Simulation summary

β-trisilicon tetranitride [P63/m, hexagonal], Ir_Si defect; DD-RSH-CAM; nearest-neighbour distance dNN of Ir (neighbour: N), charge -5: 2.03 Å; off-center distance of the Ir dopant, charge state -5: 0.85 Å